## α-cristobalite SiO2(101) with 4.9 Q³ silanols per nm², methoxo(methyl)bis(methylcyclopentadienyl)hafnium adsorbed, lateral cell area 1.63 nm², under 10 Pa of gas
transition-state theory on ωB97M-V//r2SCAN+rVV10 results
remark: not checked against measurements
log10 of the equilibrium fractional coverage by the intact molecule at 250 °C, ignoring reactions: -5.1

## bare W(110), triisobutylaluminium adsorbed on a full inhibitor layer of butanethiol (bound by BuSH → C4H9S* + ½ H2; 6.1 per nm²), 1.48 nm² cell, gas at 10 Pa
transition-state theory on r2SCAN+rVV10 results
remark: not checked against measurements; with estimated vibrations
log10 of the equilibrium fractional coverage by the intact molecule at 250 °C, ignoring reactions: -11.1

## clean TiN(100), reaction C5H9O2* + H2 → tBuCOOH + H* at a full inhibitor layer of pivalic acid (bound by tBuCOOH → C5H9O2* + ½ H2; 3.9 per nm²), supercell area of 1.78 nm²
r2SCAN+rVV10 results
remark: the reference surface relaxed to a lower form
d_TS(H–O) of the bond formed in the reaction: 1.00 Å
transition-state distance of the cleaved H-H bond: 1.66 Å
O-Ti interatomic distance at the TS geometry (shorter of two bonds broken in the reaction): 2.25 Å
oxygen–titanium distance in the transition state for the longer of the two such bonds broken in the reaction: 3.65 Å
lower bound on the imaginary frequency of the transition state: 396 cm⁻¹
ΔE_ZPE of the transition state with respect to the isolated reactants: 0.18 eV

## clean Ru(0001) surface, reaction Cu(hfac)2 → C10HCuF12O4* + H* (by C-H scission; Cu(hfac)2 = bis(hexafluoroacetylacetonato)copper) at a full inhibitor layer of (dimethylamino)trimethylsilane (bound by SiMe3(NMe2) → SiC5H14N* + ½ H2; 1.9 per nm²), lateral cell area 1.57 nm², under 10 Pa of gas
transition-state theory on rev-vdW-DF2//r2SCAN+rVV10 results
remark: not checked against measurements; an unconfirmed saddle; assumes that the H is carried off; the adsorbed precursor is ionized, so this holds only at about one per cell; the inhibitors move aside, over an unknown barrier; with estimated vibrations
log10 of net reaction events per site per second at 150 °C, disregarding competing reactions: 0.2
log10 of net reaction events per site per second at 250 °C, disregarding competing reactions: -0.7
log10 of net reaction events per site per second at 350 °C, disregarding competing reactions: -1.3

## Si0.5Ge0.5(100) terminated with OH on the Si atom and H on the Ge atom of every dimer, on alternate sides of the row, reaction Ge-H* + MoOCl4 → Ge-MoOCl3* + HCl, supercell area of 1.22 nm²
r2SCAN+rVV10 results
remark: one random arrangement of the alloy
interatomic distance across the newly formed Mo–Ge bond in the relaxed product: 2.60 Å

## amorphous HfO2 with 6.7 OH per nm², reaction [C7H5O2]* + HfCl4 → Cl* + [C7H5O2]HfCl3* at a full inhibitor layer of benzoic acid (bound by PhCOOH + OH* → C7H5O2* + H2O; 5.0 per nm²), 1.19 nm² cell, gas at 10 Pa
transition-state theory on rev-vdW-DF2//r2SCAN+rVV10 results
remark: not checked against measurements; from a constrained structure, not a true saddle; one patch of a glass that a learned potential made; with estimated vibrations
Arrhenius activation energy E_a with the adsorbed state as initial state, T = 250 °C: 3.71 eV
decadic logarithm of the rate coefficient in s⁻¹ for reaction out of the adsorbed state at 250 °C: -24.3
log10 of the reaction probability per impingement at T = 250 °C: -38.2

## Mo(110) with a (2×1) overlayer of 0.5 ML O in threefold hollow sites, reaction [C2H6N]* + Ru(EtCp)2 → EtCp* + [C2H6N]Ru(EtCp) (Ru(EtCp)2 = bis(ethylcyclopentadienyl)ruthenium) at a full inhibitor layer of (dimethylamino)trimethylsilane (bound by SiMe3(NMe2) → SiC3H9* + C2H6N*; 1.1 per nm²), lateral cell area 1.82 nm², under 10 Pa of gas
transition-state theory on optB88-vdW//r2SCAN+rVV10 results
remark: not checked against measurements; a structure isn't fully relaxed; from a constrained structure, not a true saddle; the products lie above the transition state; with estimated vibrations
log10 of net reaction events per site per second at 150 °C, disregarding competing reactions: -31.3
log10 of net reaction events per site per second at 250 °C, disregarding competing reactions: -24.7
log10 of net reaction events per site per second at 350 °C, disregarding competing reactions: -20.2

## Cl-passivated Si(100)-2×1 with each dimer atom bonded to one Cl, bis(ethylbenzene)molybdenum adsorbed, supercell area of 1.18 nm²
rev-vdW-DF2//r2SCAN+rVV10 results
remark: not checked against measurements; a structure isn't fully relaxed; an electron probably moves on adsorption
molecular adsorption energy (negative if bound): -1.07 eV

## a-Al2O3 slab with 7.2 surface OH per nm², reaction O-H* + Hf(OiPr)4 → O-Hf(OiPr)3* + iPrOH (Hf(OiPr)4 = tetraisopropoxohafnium), supercell area of 2.22 nm²
HSE06-D3(BJ)//r2SCAN+rVV10 results
remark: r2SCAN+rVV10 missed its lab check on barriers; a lower path may exist; one patch of a glass that a learned potential made; the slab has a lower form
E_TS − E(separated reactants): -2.30 eV

## OH-terminated a-MoO3 (4.1 OH/nm²) as a model for molybdenum native oxide, reaction C4H12NSi* + H2O → C4H13NOSi + H* at a full inhibitor layer of bis(dimethylamino)dimethylsilane (bound by SiMe2(NMe2)2 + H* → SiC4H12N* + C2H7N; 2.0 per nm²), supercell area of 1.46 nm²
HSE06-D3(BJ)//r2SCAN+rVV10 results
remark: r2SCAN+rVV10 missed its lab check on layers' densities and losses; one patch of a glass that a learned potential made
reaction energy including product desorption, relative to the separated reactants: 1.03 eV

## clean Cu(111) surface, reaction [C4H9S]* + RuCpEt(CO)2 → Et* + [C4H9S]Ru(C5H5)(CO)2 (RuCpEt(CO)2 = dicarbonyl(cyclopentadienyl)(ethyl)ruthenium) at a full inhibitor layer of butanethiol (bound by BuSH → C4H9S* + ½ H2; 6.1 per nm²), less one molecule per cell,, lateral cell area 1.48 nm², under 10 Pa of gas
transition-state theory on r2SCAN+rVV10 results
remark: not checked against measurements; from a constrained structure, not a true saddle; the final products' energy is unknown; with estimated vibrations
log10 of net reaction events per site per second at 150 °C, disregarding competing reactions: -45.7
log10 of net reaction events per site per second at 250 °C, disregarding competing reactions: -37.3
log10 of net reaction events per site per second at 350 °C, disregarding competing reactions: -31.6

## 4H-SiC(0001), with one H on each top Si atom, tetrakis(ethylmethylamido)hafnium adsorbed, 1.56 nm² cell
ωB97M-V//r2SCAN+rVV10 results
remark: not checked against measurements; on the hexagonally stacked one of this polytype's two terraces
molecular adsorption energy (negative if bound): -0.81 eV